Calculated properties

rhombohedral Ca8ZnCdO10 (#166)
functional: PBE
ρ_calc: 4.002 g/cc
average distance from each atom to its closest neighbor: 2.380 Å
lattice parameter along the a axis: 3.399 Å
unit-cell parameter c: 81.91 Å
mean Ca-site bond distance (CN = 6): 2.403 Å

L1₀-ordered AuAg, (100) biaxial strain, ε_∥ = +1%, ε_⊥ = 0
functional: PBEsol
average DOS within approximately ±0.2 eV of the Fermi level: 0.241 states/eV per atom
average band velocity magnitude at E_F: 11.59 10⁵ m/s
elastic strain energy: 3.183 meV/atom
half-trace of the in-plane stress tensor (compression negative): 3.051 GPa

orthorhombic ZrHf3Si4 (#47)
functional: PET-OMat-S (machine-learned potential)
atomic volume: 17.9 A^3/atom

rhombohedral SbInSe2Te (#160)
functional: HSE06@PBE
remark: doubtful: the step to a band edge, which was taken from another method's bands, may not hold here
calculated minimum direct band gap: 0.391 eV

trigonal ZrPt3SSe7 (#156)
functional: PBE+D3(BJ)
average DOS within approximately ±0.4 eV of the Fermi level: 0.206 states/eV per atom

TiTaCo6 (P4/mmm), +1.5% uniaxial strain along [100]
functional: PBEsol
calculated electronic band gap: 0.00 eV

cubic Ba2AlNbO6 (#225)
functional: PBE+D3(BJ)
formation energy per atom: -3.03 eV atom⁻¹

Mo5B2Si (I4/mcm), +2.4% biaxial strain in the (001) plane
functional: r2SCAN
average DOS within approximately ±0.4 eV of the Fermi level: 0.608 states/eV per atom
elastic strain energy: 21.24 meV/atom
half-trace of the in-plane stress tensor (compression negative): 10.56 GPa